SrPdZnAsSb in P4/nmm by r²SCAN+SOC => cell volume per atom 22.3 A^3/atom
C6H6Se4 in P21, #4, under 1 GPa pressure by HSE06+D3 => cell volume per atom 13.4 A^3/atom
Pb7STe6 in C2/m, +0.5% biaxial strain in the (001) plane by DFT (r2SCAN) => cell volume per atom 33.8 A^3/atom
Cd2Zn3S2Te3 in R3m by DFT (r2SCAN) => cell volume per atom 27.3 A^3/atom